HSE06 ΔSCF on r2SCAN+rVV10 geometries predicts that a surface Hf atom (bonded to 6 O, and to N of the adsorbate; 1.8 Å below the adsorbate-free surface's top heavy atom; one of 2 alike) beside the adsorbed product of the step O-Hf(C5H5)(NMe2)2* + O3 → O-Hf(NMe2)2(C5H5O3)* (earlier: HfCp(NMe2)3 binds at O-H and loses NMe2 as HNMe2) on hydroxylated monoclinic HfO2(-111), with 2.3 terminal OH and 2.3 bridging OH per nm² (coverage 0.76 per nm²) (remark: its lab check passed, but had no case like this; its calibration, in a metal, may not carry over; the product may have lower forms; less sure for a transition metal in a compound) has a Hf 4f7/2 BE (vs. E_vac of the adsorbate-free surface, one-point calibration to experiment) of 21.31 eV.